DFT results

## MoN (space group Pnma), Co migration by the vacancy mechanism, on Mo's site, paired with a vacancy of Mo, axes b < c < a
HSE06 on r2SCAN geometries results
remark: not checked against measurements; the perfect host can distort, which makes this less sure; a hybrid on so coarse a k-mesh is unreliable in a metal; activation energies built on it missed their lab check
activation energy for migration in the [010] direction: 2.46 eV

## Al adatom on the Al-terminated (210) surface of CsCl-type NiAl, lowest-energy termination, no surface reconstruction
GGA-PBEsol results
remark: the same calculation in r2SCAN missed its lab check on pure metals' adatoms
migration energy barrier in the [001] direction: 0.46 eV
sum of formation and migration energies for diffusion along [001], stoichiometric composition at 300 °C: 1.32 eV

## diffusion of the Al self-interstitial along the Σ5 (310)[001] symmetric tilt grain boundary in CsCl-type IrAl
r²SCAN results
remark: not checked against measurements; may depend on the cell's width
energy barrier to migration along [13̄0]: 3.19 eV
migration barrier along the easiest direction, referenced to bulk: 0.72 eV
migration barrier in the easiest direction minus the bulk's, plus the segregation energy: -7.30 eV

## lutetium monovacancy on the mixed lutetium–silicon termination of CrB-type LuSi(001), unreconstructed surface
RPBE results
remark: the same calculation in r2SCAN missed its lab check on pure metals' adatoms; a lower path may exist; this ideal face wouldn't be stable in equilibrium
migration energy E_m for motion across [100]: 2.61 eV
Q_⊥ (E_f + E_m) for diffusion perpendicular to [100], stoichiometric crystal at 300 °C: 3.46 eV

## AlN (aluminium nitride), interstitial Zr diffusion, path: the lowest for long-range travel within one plane, charge +2
HSE06 results
remark: not checked against measurements
migration barrier: 2.11 eV
volume of migration, defined as +∂E_m/∂p: -2.7 Å^3
rate of change of the diffusion barrier with equibiaxial tensile strain in the (001) plane: 44 meV/%
(∂E_m/∂ε)_min over orientations, uniaxial stress along [100], tension positive: -11 meV/%
upper limit over orientations of the slope of hopping barrier versus tensile strain, uniaxial loading along [100]: 50 meV/%

## diffusion of the pair of substitutional As and a vacancy on Si sites along the Σ5 (310)[001] symmetric tilt grain boundary in diamond-cubic Si, q = 0
GGA-PBEsol results
remark: not checked against measurements
energy barrier to migration along [001]: 1.80 eV
energy barrier to migration along [13̄0]: 1.80 eV
migration barrier along the easiest direction, referenced to bulk: 0.83 eV
migration barrier in the easiest direction minus the bulk's, plus the segregation energy: 0.01 eV

## Nb₄N₃ (space group I4/mmm, #139), interstitial Al diffusion
HSE06 on r2SCAN geometries results
remark: not checked against measurements; a hybrid on so coarse a k-mesh is unreliable in a metal
E_m in the (001) plane: 2.90 eV

## monoclinic zirconium(IV) oxide (space group P2₁/c, #14), interstitial Ti diffusion, path: the lowest for long-range travel along one line, charge +4
r²SCAN results
remark: not checked against measurements
migration barrier: 2.23 eV